Calculated properties

gaseous MoO2F, name: fluorodioxomolybdenum by binary-encounter-Bethe (BEB) theory on G0W0 levels//ωB97X-D3(BJ) (remark: not checked against measurements) → peak total electron-impact ionization cross section 8.53 Å², electron energy at the peak of the ionization cross section 98 eV
gaseous Ga(vinyl), name: vinylgallium by binary-encounter-Bethe (BEB) theory on Hartree-Fock orbitals with an ωB97M-V threshold (remark: this method missed its lab check) → peak total electron-impact ionization cross section 8.55 Å²
gaseous SiCl2(NH2)2, name: diaminodichlorosilane by binary-encounter-Bethe (BEB) theory on Hartree-Fock orbitals with an ωB97M-V threshold (remark: this method missed its lab check) → peak total electron-impact ionization cross section 13.5 Å²
gaseous CdF2, name: cadmium difluoride by binary-encounter-Bethe (BEB) theory on Hartree-Fock orbitals with an ωB97M-V threshold (remark: this method missed its lab check) → peak total electron-impact ionization cross section 6.05 Å²
gaseous SiCpH3, name: (cyclopentadienyl)silane by binary-encounter-Bethe (BEB) theory on G0W0 levels//ωB97X-D3(BJ) (remark: this method missed its lab check) → peak total electron-impact ionization cross section 16.7 Å²
gaseous SiMe(NH2)2, name: diamido(methyl)silicon by binary-encounter-Bethe (BEB) theory on G0W0 levels//ωB97X-D3(BJ) (remark: this method missed its lab check) → peak total electron-impact ionization cross section 12.7 Å²
gaseous AlMe3(AsH3), name: (arsine)trimethylaluminium by binary-encounter-Bethe (BEB) theory on G0W0 levels//ωB97X-D3(BJ) (remark: this method missed its lab check) → peak total electron-impact ionization cross section 19.0 Å²
gaseous LaCl3(PMe3), name: trichloro(trimethylphosphine)lanthanum by binary-encounter-Bethe (BEB) theory on Hartree-Fock orbitals with an ωB97M-V threshold (remark: not checked against measurements) → peak total electron-impact ionization cross section 26.2 Å², electron energy at the peak of the ionization cross section 70 eV
gaseous FSO3H, name: fluorosulfonic acid by binary-encounter-Bethe (BEB) theory on G0W0 levels//ωB97X-D3(BJ) (remark: this method missed its lab check) → peak total electron-impact ionization cross section 8.09 Å²
gaseous GaOBr, name: bromooxogallium by binary-encounter-Bethe (BEB) theory on G0W0 levels//ωB97X-D3(BJ) (remark: this method missed its lab check) → peak total electron-impact ionization cross section 8.58 Å²
gaseous SiMe3(OMe), name: methoxytrimethylsilane by binary-encounter-Bethe (BEB) theory on Hartree-Fock orbitals with an ωB97M-V threshold (remark: this method missed its lab check) → peak total electron-impact ionization cross section 15.9 Å²
gaseous GaH2(OSiMe3), name: dihydrido(trimethylsiloxo)gallium by binary-encounter-Bethe (BEB) theory on Hartree-Fock orbitals with an ωB97M-V threshold (remark: this method missed its lab check) → peak total electron-impact ionization cross section 16.9 Å²